{"compound": "InCu2La8", "space_group": "C2/m", "method": "DFT (r2SCAN)", "CIELAB lightness": 85, "a*": -2, "CIELAB b*": 4, "C*_ab": 4}
{"compound": "Ba2Pd2Si", "space_group": "Fdd2", "method": "DFT (r2SCAN)", "CIELAB lightness": 75, "a*": 5, "CIELAB b*": 8, "C*_ab": 10}
{"compound": "AgIrYCa", "space_group": "P4mm", "method": "DFT (r2SCAN)", "CIELAB lightness": 79, "a*": 1, "CIELAB b*": 14, "C*_ab": 14}
{"compound": "Sc4Mg3S8", "space_group": "C2/m", "method": "DFT (r2SCAN)", "CIELAB lightness": 40, "a*": -1, "CIELAB b*": -15, "C*_ab": 15}